Computed values

| crystal | symmetry | system | method | remark | result |
|---|---|---|---|---|---|
| Ti-substituted Pca2₁ HfO2, 6.25% of cation sites | - | in-plane lattice fixed to the polar phase's (111) plane at +2% biaxial strain, most stable orientation of this phase, one Hf30Ti2O64 special quasirandom structure | r2SCAN+rVV10 | - | average Bader charge of Ti 2.36 e; average Bader charge of Hf 2.73 e; average Bader charge of O -1.35 e |
| ordered Hf0.5Zr0.5O2 | #2 | point defect F_O, ordered alloy, Wyckoff position 2i with 1 Hf, 2 Zr and 1 O neighbors at an average distance of 2.20 Å | r2SCAN | - | Q_Bader(F), q = +1 -0.80 e |
| gas-phase dissociative electron attachment e⁻ + Mo(tBu)Cl5 → Mo(tBu)Cl4 + Cl⁻ | - | - | B2GP-PLYP-D3(BJ)//ωB97X-D3(BJ) | not checked against measurements; the neutral has a lower form | thermochemical onset at 0 K -1.86 eV |
| scandium monosilicide | #63 | (021)-oriented surface, outer planes as cut: Sc/Si/Si/Sc at depths of 0.0/1.1/1.6/2.8 Å, axes: 4.0 × 9.9 × 3.7 Å | RPBE//rev-vdW-DF2 | not checked against measurements | work function 2.27 eV |
| low-cristobalite SiO2 (101) facet terminated by single silanols at 4.9/nm² | - | Cl atom (in C2H5Cl2HfO2; bonded to Hf; one of 2 alike) of the adsorbed product of the step O-HfCl3* + glycol → O-HfCl2(OCH2CH2OH)* + HCl (earlier: HfCl4 binds at O-H and loses Cl as HCl), surface coverage 0.61 nm⁻² | r2SCAN on r2SCAN+rVV10 geometries | the product may have lower forms | Q_Bader of Cl (ground state) -0.65 e; Bader charge on core-ionised Cl, counting the hole's positive charge 0.09 e; adsorbate Bader electron gain in the core-hole state (overstates charge transfer) 0.14; spread of initial-state Cl 2p3/2 binding-energy shifts over like sites (maximum minus minimum) 0.25 eV |
| gaseous IrH(CO)3⁺ | - | doublet, cation of: tricarbonylhydridoiridium | ωB97X-D3(BJ) | - | Ir Hirshfeld charge 0.34 e; H Hirshfeld charge -0.01 e; lowest carbonyl ligand Hirshfeld charge q(CO) 0.20 e; most positive Hirshfeld fragment charge of any coordinated CO 0.23 e; Hirshfeld spin density on Ir 0.97; Hirshfeld spin density on H 0.00 |
| aluminium nitride | - | point defect Fe_Al, charge state +1, 4 unpaired electrons, free-carrier scattering neglected, defect concentration 1 × 10²⁰ cm⁻³, T = 300 K, RTA | r2SCAN + T-matrix and Boltzmann transport | this method missed its lab check on dopants that give free carriers; the defect's scattering is probably a little low; leaves out scattering by the defect's spin or reorientation; sensitive to a small gap between the defect's levels | cut-off frequency below which phonon modes account for 50% of the lattice heat conduction 3.3 THz; phonon mean free path (MFP) at which cumulative κ reaches 50% of the total 420 nm |
| clean TiN (100) facet | - | reaction C5H4N* + H2 → pyridine + H* at a full inhibitor layer of pyridine (bound by pyridine → C5H4N* + ½ H2; 4.5 per nm²), simulation cell cross-section 1.78 nm² | optB88-vdW//r2SCAN+rVV10 | r2SCAN+rVV10 missed its lab check on layers' densities and losses | energy barrier with respect to the adsorbed state 0.68 eV; transition-state energy relative to the separated reactants 0.54 eV; energy change of reaction from isolated reactants to adsorbed products -0.42 eV; reaction energy from the separated reactants to the separated products 0.88 eV; energy required to desorb the gaseous product 1.30 eV |
| tetragonal (P42/nmc) Hf0.5Zr0.5O2 with Si on 3.12% of the cation sites and uncompensated vacancies on 1.56% of the O sites | - | stress-free, one quasi-random Zr16Hf15SiO63 cell | LDA | the same calculation in r2SCAN+rVV10 missed its lab check; functionals disagree widely | mean static dielectric constant at fixed strain 36.8; lowest eigenvalue of the clamped static dielectric tensor 23.3; intermediate principal value of the clamped static dielectric tensor 42.9; largest principal static εr at constant strain 44.3 |
| molybdenum monocarbide | #187 | diffusion of interstitial hydrogen, ∥ (001) plane, direction of lowest diffusivity, no quantum tunneling | RPBE + harmonic transition-state theory on rescaled r2SCAN geometries and vibrations | not checked against measurements; the barrier along one axis is at rougher settings; one hop wasn't confirmed by a DFT saddle, so a barrier may be higher | base-10 logarithm of the diffusivity D (m²/s) at 100 °C -21.1; base-10 logarithm of the diffusivity D (m²/s) at 400 °C -14.3; base-10 logarithm of the diffusivity D (m²/s) at 800 °C -11.2; Arrhenius activation energy Ea of diffusion at 400 °C 1.13 eV; log₁₀[D₀/(m² s⁻¹)] at 400 °C -5.8 |
| elementary step SiH2F2* + * → SiH2F* + F* on C54-TiSi2(111) with Si termination | - | - | rev-vdW-DF2 | this method missed its lab check | barrier height from the adsorbed reactant to the transition state 0.77 eV; ETS − E(gas-phase reactant) 0.37 eV |
| decomposition of surface-bound MoO2Br2 to surface-bound MoO2Br and Br on Mo(110) with 14.3 coadsorbed Zn atoms per nm² | - | cell cross-section 1.12 nm^2 | harmonic transition-state theory on r2SCAN+rVV10//rev-vdW-DF2 | the same calculation in rev-vdW-DF2 missed its lab check on clean surfaces' barriers; the barrier may be far too high, as the path may not begin at the reactant's lowest pose; DFT didn't follow the whole path; may be too fast, as any rise to the separated fragments isn't counted | log10 kf(200 °C) in s⁻¹ 7.7; log10 kf(300 °C) in s⁻¹ 8.6; log10 kf(400 °C) in s⁻¹ 9.2; log₁₀ of the surface reaction probability per collision from the gas phase at 300 °C 0.0 |
| zero-bias junction of w-Al0.67Sc0.33N(0001) with Ti-terminated TiN(111) on both sides | - | 8 cation planes thick, ordered alloy with zigzag chains of the rarer cation, at +1% biaxial strain, rock-salt TiN strained to fit the film, abrupt single-domain model | PBEsol on r2SCAN+rVV10 geometries | not checked against measurements | out-of-plane E-field in the film (negative if depolarizing) 5.4 MV/cm |
| baddeleyite-type hafnium dioxide | - | point defect O_i, charge +2, atom: O with 2 O at 1.47 to 1.51 Å and 2 Hf at 2.27 to 2.60 Å, part of the defect | PBEsol ΔSCF on r2SCAN geometries | such values missed their lab check; less sure, as charge may have moved towards the hole | O 1s XPS chemical shift vs. the mean of all oxygen sites in the defect-free crystal 5.17 eV |
| scandium trialuminide | #221 | free-standing (111) slab, 1.89 nm thick,, 8-atomic-layer slab, ordered H adsorption on the top side at 3.5 × 10¹⁴ atoms/cm², conduction along [10-1] at 300 K, site-projected within atomic spheres | r2SCAN | - | proportion of the total ballistic conductance G_bal on the Al and Sc atoms of plane 6 from the top 10.7 %; proportion of the total ballistic conductance G_bal on the Al and Sc atoms of plane 7 from the top 14.8 %; proportion of the total ballistic conductance G_bal on the Al and Sc atoms of plane 8 from the top 16.5 % |
| Si(100)-(2×1), with one H on each dimer atom | - | S atom (in COS; bonded to C, and to Si of the surface) of reacted COS (inserted into a surface Si-Si bond), coverage 0.85 per nm² | HSE06 ΔSCF on r2SCAN+rVV10 geometries | its lab check passed, but had no case like this; other products may be lower | S 2p3/2 XPS binding energy referred to the vacuum level of the surface before adsorption and calibrated to a single measured peak 166.78 eV |
| aqueous cleavage of the B-O bond of B(OH)2-OSi(OH)3 (a cluster model of borosilicate glass) by water (helped by H2PO4⁻) | - | 3 additional explicit H₂O, etchant at 1 mol L⁻¹, associative reaction path | ωB97M-V/SMD//B3LYP-D4 | this method missed its lab check; the change with temperature is unreliable | effective activation Gibbs energy at 80 °C (maximum rise above the lowest preceding minimum, reactants included) 44.1 kJ mol⁻¹; log10 of the Eyring rate constant per bond (s⁻¹) at 80 °C and 1 M etchant 6.3; effective activation Gibbs energy at 160 °C (maximum rise above the lowest preceding minimum, reactants included) 61.7 kJ mol⁻¹; log10 of the Eyring rate constant per bond (s⁻¹) at 160 °C and 1 M etchant 5.5 |
| perovskite-type LaAlO3 | - | (001)-oriented film under -2% biaxial strain, space group I4/mcm, pseudocubic setting with a ≤ b | PBEsol | the same calculation in r2SCAN+rVV10 missed its lab check; r2SCAN+rVV10 missed a lab check of how strain shifts anatase's soft mode | soft TO mode frequency for E ∥ a 189 cm-1; soft-mode wavenumber along b 189 cm-1; frequency of the soft mode polarized along c 190 cm-1; fraction of the a-axis ionic permittivity due to the soft mode 0.76; relative contribution of the soft mode to the lattice dielectric constant along b 0.76; relative contribution of the soft mode to the lattice dielectric constant along c 0.76 |
| Ru_Cu defect 4.1 Å below the Cu(111) surface | - | - | r2SCAN+rVV10 on rescaled rev-vdW-DF2 geometries | the same calculation in rev-vdW-DF2 missed its lab check on pure metals | E_sub (Ru replacing Cu, solid Ru and Cu as references) 1.00 eV |
| the reaction CH3C(O)CHC(CH2)O* + O* → CH2C(O)CHC(CH2)O* + OH* on Ru(0001) | - | - | harmonic transition-state theory on rev-vdW-DF2 | this method missed its lab check on barriers; the barrier may be too low, as DFT didn't follow the whole path | common logarithm of the rate constant of the forward reaction in s⁻¹ per site, at 200 °C and unit coverages 0.9; common logarithm of the rate constant of the forward reaction in s⁻¹ per site, at 300 °C and unit coverages 3.0; common logarithm of the rate constant of the forward reaction in s⁻¹ per site, at 400 °C and unit coverages 4.4; lg(k_rev/s⁻¹) at 300 °C, site-normalised, unit coverages 4.2 |
| Y3Al5O12 garnet | - | point defect Ti_Al, lattice site of multiplicity 16 and Wyckoff letter a, bonded to 6 O, bond lengths averaging 1.92 Å | r2SCAN | - | d_min(Ti–O), q = 0 2.00 Å; titanium displacement from the lattice site in the 0 charge state 0.00 Å; d_min(Ti–O), q = -1 2.06 Å; titanium displacement from the lattice site in the -1 charge state 0.09 Å |
| an extra Ir atom in hydrogenated amorphous silicon carbonitride (SiCN:H) with 39% H | - | charge +2, Fermi level at mid-gap, mean over cells' lowest sites | r2SCAN+rVV10 on r2SCAN geometries | not checked against measurements; the glass is a bond-switching model; the glass settled further in some cells | solution energy with bulk iridium as the reference state 4.78 eV; solution energy with a gas-phase Ir atom as reference -2.79 eV |
| formation of the H⁺ fragment ion from gaseous ZnH(SH)⁺ by neutral loss of Zn(SH) | - | - | ωB97M-V//ωB97X-D3(BJ) | not checked against measurements | dissociation energy at 0 K 7.25 eV |
| bond-breaking step that turns adsorbed CH3C(O)CHC(CH2)O into adsorbed CH3CCHC(CH2)O plus oxygen adatom on Al/Co-terminated CoAl(110) | - | - | harmonic transition-state theory on rev-vdW-DF2 | this method missed its lab check on barriers; the program warned about an electronic state | log10 kf(200 °C) in s⁻¹ 5.6; log10 kf(300 °C) in s⁻¹ 6.9; log10 kf(400 °C) in s⁻¹ 7.9; lg(k_rev/s⁻¹) at 300 °C, site-normalised, unit coverages 4.0 |